First-principles data

Formula; Space group; System; Functional; Remark; Result
tetragonal BaMgGe; P4/nmm; -; PBE; doubtful: it includes the strain energy of another functional's geometry; formation energy per atom -0.54 eV/atom
monoclinic NbVC; P21/m; (010) surface, film thickness 6.0 Å; optB88-vdW; -; work function φ 3.76 eV